Calculated properties

Calculations on VSnS$_2$Se$_2$ in P-3m1 (biaxially strained by +2% in the (0001) plane) with HSEsol yield a net magnetic moment of 0.17 μB/atom.
With r2SCAN meta-GGA, we obtain for Pb2Sn2SeTe3 in R-3m a formation energy of -0.41 eV/atom.